Calculated properties

* amorphous Ga-Zn oxide (Ga:Zn = 1:5), Ga atom (with a share of the trapped electrons; neighbours O at 1.89, 1.91 and 1.92 Å; nearest metal Zn at 2.68 Å; 1.46 Å from the defect) at an O vacancy (charge 0; the missing O was bonded to 1 Ga and 2 Zn; nearest metals Ga at 1.5 Å, Zn at 1.5 Å, Zn at 1.8 Å, Ga at 3.1 Å and Zn at 3.2 Å): LAK on r²SCAN geometries (remark: such values missed their lab check; a learned potential made the glass) gallium-71 quadrupolar coupling C_Q -17.1 MHz, electric-field-gradient (EFG) asymmetry η 0.49
* gaseous MoCl3(OiPr), name: trichloro(isopropoxo)molybdenum: G0W0@ωB97X-D3(BJ)//ωB97X-D3(BJ) (remark: not checked against measurements) electron binding energy of occupied level 19, numbered downward from the highest with degenerate levels taken together 16.5 eV, electron binding energy of occupied level 20, numbered downward from the highest with degenerate levels taken together 17.2 eV, electron binding energy of occupied level 21, numbered downward from the highest with degenerate levels taken together 20.2 eV, electron binding energy of occupied level 22, numbered downward from the highest with degenerate levels taken together 23.3 eV, electron binding energy of occupied level 23, numbered downward from the highest with degenerate levels taken together 24.5 eV, electron binding energy of occupied level 24, numbered downward from the highest with degenerate levels taken together 25.3 eV